Calculated properties

r2SCAN gives NpRhCdO6 in P-31c, #163 a volume of 13 Å³ per atom.
r2SCAN+rVV10 predicts that C16H12N8Zn in C2/c, #15 has an energy above hull of 239 meV/atom, a cohesive energy of 5.12 eV/atom and a density of 1.55 g/cm³.
r2SCAN shifted to the HSE06 gap gives Li2Y2NpS6 in C2/m a refractive index at long wavelengths of 2.27, an electronic permittivity of 5.15, a refractive index at 589 nm of 2.37, a birefringence at long wavelengths of 0.146, a birefringence at 589 nm of 0.174 and a Abbe number of 15.
r2SCAN+U+rVV10 gives CsHg2MnCl8 in P-1 a distance to the next valence band of its spin of 0.00 eV.
r2SCAN gives Cu2YLa3 in Pmc2_1, #26 an interband ε2 (0.5 eV) of 56, an interband ε2 (0.75 eV) of 47, an interband ε2 (1 eV) of 41, an interband ε2 (1.25 eV) of 40, an interband ε2 (1.5 eV) of 31 and an interband ε2 (2 eV) of 22.
r2SCAN predicts that Ca3RhZn in Pmmn has a reflectance (450 nm) of 52 %, a reflectance (550 nm) of 53 %, a reflectance (633 nm) of 55 % and a reflectance (650 nm) of 56 %.
r2SCAN+rVV10 shifted to the HSE06 gap predicts that orthorhombic inverse perovskite Sr3SiO has a refractive index at long wavelengths of 3.33, an electronic permittivity of 11.1, a refractive index at 589 nm of 3.48, a birefringence at long wavelengths of 0.024, a birefringence at 589 nm of 0.065 and an onset of direct absorption at 1 per μm of 0.75 eV.
r2SCAN+SOC predicts that Sn2MgO3 in Pnma, #62 has a r2SCAN gap with the coupling of 1.27 eV.